HSE06 gives ScLa5As6 (C2/m) a DOS near EF (about ±0.4 eV) of 0.065 states/eV per atom. SevenNet-l3i5 (machine-learned potential) predicts that KCsSF6 (P312) has a lowest ω_opt(Γ) (< 0 if imaginary) of -236.4 cm^-1.